DFT results

Calculations on C26H28O2S4 (P-1) with r²SCAN yield a r2SCAN band gap before spin-orbit correction of 0.56 eV. Calculations on C<sub>22</sub>H<sub>13</sub>IO<sub>2</sub> (P-1, triclinic) with r²SCAN yield a r2SCAN band gap before spin-orbit correction of 2.81 eV. With r²SCAN, we obtain for cubic double perovskite strontium zinc tungstate a r2SCAN band gap before spin-orbit correction of 3.28 eV. Calculations on InBrF (C2/m, monoclinic) with r²SCAN yield a r2SCAN band gap before spin-orbit correction of 2.71 eV. With r²SCAN, we obtain for Li<sub>2</sub>In<sub>2</sub>GeSe<sub>6</sub> (Cc, monoclinic) a r2SCAN band gap before spin-orbit correction of 1.65 eV. In the lab, it shows a band gap of 2.3 eV. Calculations on Mg<sub>2</sub>In<sub>2</sub>Se<sub>5</sub> (P-3m1, trigonal) with r²SCAN yield a r2SCAN band gap before spin-orbit correction of 1.08 eV. With r²SCAN, we obtain for Ga2I3 (P21/c) a r2SCAN band gap before spin-orbit correction of 2.54 eV. With r²SCAN, we obtain for ThRb2F6 (P-62m) a r2SCAN band gap before spin-orbit correction of 7.12 eV.